Sr$_2$Pd$_2$Ag intermetallic [P4/mbm, tetragonal], (100) facet, 11.1 Å film by r2SCAN -> mean distance to the nearest neighbour 2.850 Å, distance between the film's outermost nuclei 10.38 Å, shortest distance between two atoms 2.672 Å
MgCdSSe [Cm, monoclinic] by r²SCAN-L -> electron effective mass 0.20 m_e
Cu$_2$CdSiSe$_3$Te [Cm, monoclinic], (010) facet, 8.2 Å film by HSE06 -> ionization potential 6.08 eV
Hg$_6$SeTe$_5$ [P2, monoclinic], neutral Se-on-Te antisite defect (SeTe) (site 2 of 3), 24-atom cell by HLE17 -> calculated widest gap near the Fermi level 1.009 eV, calculated gap between filled and empty levels 1.009 eV
Zr$_2$TiMoSe$_8$ (zirconium titanium molybdenum selenide) [C2/m, monoclinic] by rVV10 -> bulk modulus 39 GPa
rock-salt indium monoarsenide [Fm$\bar{3}$m, cubic], (001) facet, 11.3 Å film by PBEsol+D3(BJ) -> calculated band gap 0.00 eV [experiment: bulk InAs (F-43m): band gap = 0.35 eV (bulk)]
W2MoN3 [P-6m2], neutral Mo vacancy, 24-atom cell, from the pure elements by PET-MAD-S 1.6 (machine-learned potential) -> formation energy -1.77 eV
ScTi4Ir5 [P4/mmm], (110) surface, 4.2 Å film by HSE06 (remark: doubtful: it includes the strain energy of another functional's geometry) -> surface energy 2.25 J/m2
Zr$_4$N$_4$AtI$_3$ [Fmm2, orthorhombic] by HSE06+D3 -> density 5.623 g/cm³, mean distance to the nearest neighbour 2.419 Å, lattice constant a 7.469 Å, lattice constant b 8.184 Å, lattice constant c 19.55 Å, mean distance from At to its 2 nearest neighbours 3.038 Å
Fe$_2$PtNi intermetallic [I4/mmm, tetragonal], Zn atom occupying a Fe lattice site (ZnFe), 1 in 16 by N12 (remark: doubtful) -> net spin moment of the cell 46.65 μB
RbNaCdO$_2$ (rubidium sodium cadmium oxide) [C2/c, monoclinic] by SevenNet-0 (machine-learned potential) -> bulk modulus 41 GPa
Sc5Pt4Ga [P4/mmm], (110) surface, 9.3 Å film by r2SCAN -> density of states within about 0.2 eV of the Fermi level 0.436 states/eV per atom
Hf4Ta2Al3C3 [C2/c], neutral C vacancy (site 1 of 2), 24-atom cell, from the pure elements by SevenNet-0 (machine-learned potential) -> formation energy 2.88 eV
Nb$_5$Se$_4$ (niobium selenide) [I4/m, tetragonal], (001) facet, 6.8 Å film by MS0 (remark: doubtful: it includes the strain energy of another functional's geometry) -> surface energy 1.30 J/m2
VMo intermetallic [Pm$\bar{3}$m, cubic], (110) facet, 6.4 Å film by r²SCAN+rVV10 -> density of states within about 0.2 eV of the Fermi level 1.188 states/eV per atom
Ti3GaCN [P-3m1] by HISS -> density of states within about 0.4 eV of the Fermi level 0.311 states/eV per atom
zinc-blende aluminium arsenide [F$\bar{4}$3m, cubic], Sn atom occupying an Al lattice site (SnAl), 1 in 16 by r²SCAN+D3(BJ) (remark: doubtful: the moment doesn't fit the electron count, so bands are partly filled on this k-mesh) -> calculated widest gap near the Fermi level 1.577 eV, calculated gap between filled and empty levels 0.000 eV [experiment: undoped AlAs (cubic, F-43m): band gap = 2.16 eV (indirect)]
Mg2Pd5Al [Pbam], (100) surface, 10.8 Å film by PBEsol -> work function 4.15 eV
K$_2$Na$_3$AuO$_4$ (potassium sodium gold oxide) [C2/m, monoclinic], neutral missing Na atom (VNa) (site 1 of 2), 30-atom cell, from the pure elements by r²SCAN+D3(BJ)-ATM -> formation energy 3.43 eV
V$_4$Co$_3$Os intermetallic [Im$\bar{3}$m, cubic] by LDA -> volume 11.8 Å³/atom
MgY$_4$Ga$_3$ intermetallic [P4/mmm, tetragonal] by OFR2 -> density of states within about 0.4 eV of the Fermi level 0.557 states/eV per atom
CaZn$_2$Al$_2$ intermetallic [I4/mmm, tetragonal], (100) facet, 4.1 Å film by HISS -> density of states within about 0.2 eV of the Fermi level 0.483 states/eV per atom
famatinite-type In$_3$GaAs$_4$, neutral In-on-Ga antisite defect (InGa), 32-atom cell, from the pure elements by PBEsol -> formation energy 0.24 eV
RhBiS$_2$ (rhodium bismuth sulfide) [R$\bar{3}$m, rhombohedral], Cl atom occupying a S lattice site (ClS), 1 in 14 by optPBE-vdW -> substitution energy 0.04 eV
Pb$_4$CdSTe$_4$ [C2/m, monoclinic], neutral Te-on-Pb antisite defect (TePb) (next to 3 S and 3 Te), 30-atom cell, from the pure elements by HSE06 (remark: doubtful: it includes the strain energy of another functional's geometry) -> formation energy 1.81 eV
Ti$_2$N (dititanium nitride) [P$\bar{3}$1m, trigonal], (11$\bar{2}$0) facet, 10.2 Å film by MACE-MPA-0 (machine-learned potential) -> surface energy 2.49 J/m2
KScRu$_2$O$_6$ (potassium scandium ruthenium oxide) [Imm2, orthorhombic] by BEEF-vdW (remark: doubtful: it includes the strain energy of another functional's geometry) -> formation energy -1.61 eV/atom
WMo$_3$S$_2$Te$_6$ [Pmm2, orthorhombic], neutral S-on-Te antisite defect (STe) (site 2 of 3), 24-atom cell by r²SCAN+rVV10 -> mean outward shift of the defect site's first shell of neighbours -0.088 Å, largest shift of a host atom 0.096 Å
Sc$_3$AgAu$_2$Al$_3$ intermetallic [P31c, trigonal] by PET-OMAD-S (machine-learned potential) -> volume 18.1 Å³/atom
HfCu$_2$In intermetallic, (110) surface slab, about 9 Å thick, with Ni for the outermost Cu by HSE06 -> calculated band gap 0.00 eV
Ti$_8$Ta$_2$Al$_4$C$_5$Cl [R3m, rhombohedral], middle pair by r2SCAN -> density of states within about 0.4 eV of the Fermi level 0.408 states/eV per atom
YMoO3 [Pnma], (100) surface, 11.8 Å film by HSE12s (remark: not the ground state) -> magnetic moment 0.60 μB/atom